Simulation summary

Task: estimate the r2SCAN ΔSCF result for As at the Si position complexed with a missing C atom in 4H-carborundum (4H polytype, charge +1, on the C site with 4 Si at 1.88 to 1.90 Å and the Si site with 4 C at 1.89 to 1.90 Å, atom: C with 3 Si at 1.86 to 1.88 Å and 1 As at 1.97 Å, 2.0 Å from the defect) (remark: such values missed their lab check).
Answer: ΔE<sub>B</sub>(C 1s) relative to the same site in the perfect lattice 0.55 eV, C 1s XPS chemical shift vs. the mean of all carbon sites in the defect-free crystal 0.57 eV, C 1s initial-state CLS vs. the equivalent site in defect-free bulk 0.75 eV and final-state term of the C 1s CLS (referenced to the equivalent site in the defect-free bulk) -0.20 eV

Task: estimate the r2SCAN ΔSCF result for C on O's site next to S on O's site in monoclinic HfO2 (P21/c) (charge 0, on the O site with 3 Hf at 2.04 to 2.14 Å and the O site with 4 Hf at 2.14 to 2.25 Å, atom: C with 1 S at 1.82 Å and 4 Hf at 2.18 to 2.62 Å, part of the defect) (remark: such values missed their lab check).
Answer: C 1s binding energy minus that of interstitial carbon in charge state +4 -10.03 eV, C 1s initial-state CLS vs. C_i (q = +4) -8.68 eV and final-state contribution to the C 1s core-level shift relative to interstitial C in charge state +4 -1.35 eV

Q: What does PBEsol ΔSCF on r2SCAN+rVV10 geometries give for a C atom (bonded to 3 H and Al; one of 2 alike) of intact adsorbed AlMe2Cl on bare Si(100), with buckled dimers (p(2×2)) (coverage 0.85 per nm²) (remark: not checked against measurements; partly dissociated, with a bond stretched by over 18%; at best metastable, as a reacted form is lower)?
A: The chemical shift of the carbon 1s binding energy relative to carbon bound to 3 H and Al in vapour-phase dimethylaluminium chloride is -1.68 eV.

Task: estimate the r2SCAN ΔSCF on r2SCAN+rVV10 geometries result for a C atom (in C3H8Si; bonded to 3 H and Si; one of 2 alike) of reacted SiMe3Cl (split into C3H8Si (on N and Si), H (on N) and Cl (on Si)) on adsorbate-free β-Si<sub>3</sub>N<sub>4</sub>(0001) (coverage = 0.67/nm2) (remark: not checked against measurements; the surface is metastable, as it has a lower form; other products may be lower).
Answer: ΔBE(C 1s) vs. C bonded to 3 H and 1 Si in Me3SiCl(g) -0.75 eV, initial-state part of the C 1s shift (relative to C bonded to 3 H and Si in gaseous SiMe3Cl) 0.36 eV and final-state (screening) part of the C 1s shift (relative to C bonded to 3 H and Si in gaseous SiMe3Cl) -1.11 eV

Task: estimate the r2SCAN ΔSCF on r2SCAN+rVV10 geometries result for a C atom (in C2H6ClSi; bonded to 3 H and Si; one of 2 alike) of reacted SiMe2Cl2 (split into C2H6ClSi (on Ni and Si) and Cl (on Si)) on pristine (010) facet of Pnma NiSi (smallest lattice constant b) (coverage = 0.89/nm2) (remark: not checked against measurements; the thin slab distorts; the surface is metastable, as it has a lower form; other products may be lower).
Answer: core-level C 1s binding-energy shift (relative to C bonded to 3 H and Si in gaseous SiMe2Cl2, after adding the adsorbate-free surface's work function) -1.69 eV, initial-state part of the C 1s shift (relative to C bonded to 3 H and Si in gaseous SiMe2Cl2, after adding the adsorbate-free surface's work function) 0.18 eV and final-state (screening) part of the C 1s shift (relative to C bonded to 3 H and Si in gaseous SiMe2Cl2, after adding the adsorbate-free surface's work function) -1.87 eV

Q: What does r2SCAN ΔSCF on r2SCAN+rVV10 geometries give for a C atom (bonded to H and 2 C; one of 4 alike) of intact adsorbed MgCp2 on bare Ir(111) slab (coverage = 0.98/nm2) (remark: not checked against measurements; partly dissociated, with a bond stretched by over 18%)?
A: The core-level C 1s binding-energy shift (relative to C bonded to H, 2 C and Mg in gaseous MgCp2, after adding the adsorbate-free surface's work function) is -0.58 eV, the initial-state part of the C 1s shift (relative to C bonded to H, 2 C and Mg in gaseous MgCp2, after adding the adsorbate-free surface's work function) is 1.98 eV and the final-state (screening) part of the C 1s shift (relative to C bonded to H, 2 C and Mg in gaseous MgCp2, after adding the adsorbate-free surface's work function) is -2.56 eV.

Task: estimate the HSE06 ΔSCF on r2SCAN geometries result for C at the O position complexed with N at the O position in corundum (aluminium oxide) (charge -1, atom: C with 1 N at 1.85 Å and 4 Al at 1.90 to 2.08 Å, part of the defect) (remark: such values missed their lab check).
Answer: C 1s core-level binding energy shift relative to substitutional C on the Al site in charge state +1 -10.96 eV

Task: estimate the r2SCAN ΔSCF on r2SCAN+rVV10 geometries result for a C atom (in C7H9Ru; bonded to 3 H and C) of the adsorbed product of the step Ru(EtCp)2 → Ru(EtCp)* + EtCp* on Ru(0001), with a quarter layer of O in hcp hollows (2×2) (coverage 0.99 per nm²) (remark: not checked against measurements; the product may have lower forms).
Answer: core-level C 1s binding-energy shift (relative to C bonded to 3 H and C in gaseous Ru(EtCp)2, after adding the adsorbate-free surface's work function) -0.13 eV, initial-state part of the C 1s shift (relative to C bonded to 3 H and C in gaseous Ru(EtCp)2, after adding the adsorbate-free surface's work function) 1.61 eV and final-state (screening) part of the C 1s shift (relative to C bonded to 3 H and C in gaseous Ru(EtCp)2, after adding the adsorbate-free surface's work function) -1.74 eV

Task: estimate the RPBE ΔSCF on r2SCAN+rVV10 geometries result for a C atom (bonded to 3 H and C; one of 3 alike) of intact adsorbed AlEt3 on pristine TiN(100) (coverage = 0.86/nm2) (remark: not checked against measurements; the hole is probably overscreened in this small cell).
Answer: core-level C 1s binding-energy shift (relative to C bonded to 3 H and C in gaseous AlEt3, after adding the adsorbate-free surface's work function) -2.06 eV

Task: estimate the PBEsol ΔSCF on r2SCAN+rVV10 geometries result for a C atom (bonded to H and 2 C; one of 5 alike) of intact adsorbed aniline on bare MgO(100) (coverage 0.71 per nm²) (remark: not checked against measurements).
Answer: core-level C 1s binding-energy shift (relative to C bonded to H and 2 C in gaseous aniline, 1.39 and 1.40 Å from its heavy neighbours) -0.31 eV

Q: What does r2SCAN ΔSCF on r2SCAN+rVV10 geometries give for a C atom (in a molecule with no bond to the surface; bonded to 3 F and C; one of 2 alike) of intact adsorbed hexafluoroacetylacetone (enol) on amorphous SiO<sub>2</sub> surface with OH at an areal density of 4.1 nm⁻² (coverage = 0.69/nm2) (remark: not checked against measurements; one small patch, and a learned potential made the glass; the surface is metastable, as it has a lower form)?
A: The C 1s photoelectron binding-energy shift ΔE<sub>b</sub> measured from the C of a free hexafluoroacetylacetone (Hhfac) molecule that is bonded to 3 F and C at heavy-atom distances of 1.34, 1.34, 1.34 and 1.52 Å is -0.71 eV, the initial-state part of the C 1s shift (relative to C bonded to 3 F and C in gaseous Hhfac, 1.34, 1.34, 1.34 and 1.52 Å from its heavy neighbours) is -0.10 eV and the final-state (screening) part of the C 1s shift (relative to C bonded to 3 F and C in gaseous Hhfac, 1.34, 1.34, 1.34 and 1.52 Å from its heavy neighbours) is -0.61 eV.

Task: estimate the RPBE ΔSCF on r2SCAN+rVV10 geometries result for a C atom (bonded to 3 H and N; one of 2 alike) of intact adsorbed SiMe3(NMe2) on TiSi<sub>2</sub>(001) (Strukturbericht C54, clean surface) (coverage = 0.64/nm2) (remark: not checked against measurements; the thin slab distorts; the surface is metastable, as it has a lower form; a bond of the surface opens).
Answer: C 1s core-electron binding energy shift (ΔCEBE) from C with 3 H and one N as bonded neighbours in an isolated DMATMS molecule, adsorbate-free work function added -1.22 eV

Q: What does PBEsol ΔSCF on r2SCAN+rVV10 geometries give for a C atom (in C6H18N3Sn; bonded to 3 H and N; C-N 1.44 Å; one of 5 alike) of reacted Sn(NMe2)4 (split into C6H18N3Sn (on Al and Ru) and C2H6N (on Al and Ru)) on pristine RuAl(110) (coverage = 1.00/nm2) (remark: not checked against measurements; other products may be lower)?
A: The C 1s binding energy shift with respect to C bound to 3 H and one N in gas-phase TDMASn after adding the work function of the adsorbate-free surface is -1.11 eV.

Task: estimate the PBEsol ΔSCF on r2SCAN+rVV10 geometries result for a C atom (in C5MoO5; bonded to O and Mo; one of 5 alike) of reacted Mo(CO)6 (split into C5MoO5 (on Al and Ni) and CO (on Ni)) on pristine NiAl(110) (coverage = 1.08/nm2) (remark: not checked against measurements; other products may be lower).
Answer: chemical shift ΔE<sub>b</sub> of the C 1s photoelectron line after adding the work function of the surface without adsorbates, taking C attached to O and Mo in gas-phase Mo hexacarbonyl as zero -2.43 eV

Task: estimate the RPBE ΔSCF on r2SCAN+rVV10 geometries result for a C atom (bonded to 3 H and C; one of 2 alike) of intact adsorbed Ru(EtCp)2 on bare Mo(110) slab (coverage = 0.89/nm2) (remark: not checked against measurements; partly dissociated, with a bond stretched by over 18%).
Answer: core-level C 1s binding-energy shift (relative to C bonded to 3 H and C in gaseous Ru(EtCp)2, after adding the adsorbate-free surface's work function) -1.14 eV

Task: estimate the r2SCAN ΔSCF result for Si at a substitutional site complexed with interstitial C in cubic diamond (carbon) (charge -2, atom: C with 3 C at 1.33 to 1.39 Å, part of the defect) (remark: such values missed their lab check).
Answer: binding-energy shift of the C 1s photoemission peak from its position in the defect-free material -7.29 eV, initial-state C 1s binding-energy shift with respect to the pristine crystal -6.78 eV and screening contribution to the C 1s binding-energy shift with respect to the pristine crystal -0.51 eV

Q: What does PBEsol ΔSCF on r2SCAN+rVV10 geometries give for a C atom (bonded to 3 H and N; one of 4 alike) of intact adsorbed SiMe2(NMe2)2 on (-111)-oriented monoclinic ZrO<sub>2</sub> after surface hydroxylation (4.5 × 10¹⁴ OH/cm² in bridging sites) (coverage = 0.75/nm2) (remark: not checked against measurements; a bond of the surface opens)?
A: The C 1s binding energy shift relative to C bonded to 3 H and one N in gas-phase SiMe2(NMe2)2 is -0.60 eV.

Task: estimate the PBEsol ΔSCF on r2SCAN+rVV10 geometries result for a C atom (in CH3; bonded to 3 H, and to Al of the surface) of reacted SiMe4 (split into C3H9Si (on Al and N) and CH3 (on Al)) on bare AlN(10-10) (coverage 1.08 per nm²) (remark: not checked against measurements; other products may be lower).
Answer: core-level C 1s binding-energy shift (relative to C bonded to 3 H and Si in gaseous SiMe4) -1.86 eV

Task: estimate the PBEsol ΔSCF on r2SCAN+rVV10 geometries result for a C atom (in CF2; bonded to 2 F, and to Si and Co of the surface) of reacted CF3 (split into CF2 (on Co and Si) and F (on Si)) on clean Si-Co-Si trilayer-terminated CoSi<sub>2</sub>(111) (coverage = 0.91/nm2) (remark: not checked against measurements; other products may be lower).
Answer: XPS chemical shift of C 1s vs. C bonded to 4 H in CH<sub>4</sub>(g) (adsorbate-free surface work function added) 1.10 eV

Q: What does r2SCAN ΔSCF on r2SCAN+rVV10 geometries give for a C atom (bonded to H and 2 C, and to 3 Rh of the surface) of intact adsorbed MgCp2 on bare Rh(111) slab (coverage = 1.01/nm2) (remark: not checked against measurements; partly dissociated, with a bond stretched by over 18%; at best metastable, as a reacted form is lower)?
A: The core-level C 1s binding-energy shift (relative to C bonded to H, 2 C and Mg in gaseous MgCp2, after adding the adsorbate-free surface's work function) is -0.39 eV, the initial-state part of the C 1s shift (relative to C bonded to H, 2 C and Mg in gaseous MgCp2, after adding the adsorbate-free surface's work function) is 2.57 eV and the final-state (screening) part of the C 1s shift (relative to C bonded to H, 2 C and Mg in gaseous MgCp2, after adding the adsorbate-free surface's work function) is -2.96 eV.

Q: What does PBEsol ΔSCF on r2SCAN+rVV10 geometries give for a C atom (in C8H8O2Ru; bonded to O and Ru, and to Cu of the surface; one of 2 alike) of reacted tricarbonyl(1,3-cyclohexadiene)ruthenium (split into C8H8O2Ru (on Cu) and CO (on Cu)) on bare Cu(111) slab (coverage = 1.14/nm2) (remark: not checked against measurements; other products may be lower)?
A: The core-level C 1s binding-energy shift (relative to C bonded to O and Ru in gaseous Ru(chd)(CO)3, after adding the adsorbate-free surface's work function) is -1.95 eV.

Task: estimate the HSE06 ΔSCF on r2SCAN+rVV10 geometries result for a C atom (in C4H12HfO4; bonded to 3 H and O; C-O 1.40 Å; one of 3 alike) of reacted Hf(OMe)4 (inserted into a surface Ge-Si bond) on Si<sub>0.5</sub>Ge<sub>0.5</sub>(100)(2×1) surface with one hydrogen atom bonded to each end of every dimer (coverage = 0.82/nm2) (remark: not checked against measurements; one random arrangement of the alloy; other products may be lower).
Answer: E<sub>b</sub>(C 1s) − E<sub>b</sub>(1s of C bonded to 3 H and O in gaseous Hf(OMe)4) -0.82 eV

Task: estimate the r2SCAN ΔSCF on r2SCAN+rVV10 geometries result for a C atom (in C5HF6O2; bonded to H and 2 C, and to Ga of the surface) of reacted hexafluoroacetylacetone (enol) (split into C5HF6O2 (on Ga and O) and H (on O)) on adsorbate-free β-Ga<sub>2</sub>O<sub>3</sub>(010) (coverage = 0.73/nm2) (remark: not checked against measurements; the surface is metastable, as it has a lower form; other products may be lower).
Answer: ΔBE(C 1s) vs. C bonded to H and 2 C in Hhfac(g) -1.35 eV, initial-state part of the C 1s shift (relative to C bonded to H and 2 C in gaseous Hhfac) 0.12 eV and final-state (screening) part of the C 1s shift (relative to C bonded to H and 2 C in gaseous Hhfac) -1.47 eV

Q: What does HSE06 ΔSCF on r2SCAN+rVV10 geometries give for a C atom (in a molecule with no bond to the surface; bonded to 2 H and 2 C; one of 2 alike) of intact adsorbed Ru(EtCp)2 on amorphous InGaZnO<sub>4</sub> surface with OH at an areal density of 6.9 nm⁻² (coverage = 0.86/nm2) (remark: not checked against measurements; one small patch, and a learned potential made the glass; the surface is metastable, as it has a lower form)?
A: The core-level C 1s binding-energy shift (relative to C bonded to 2 H and 2 C in gaseous Ru(EtCp)2) is -0.32 eV.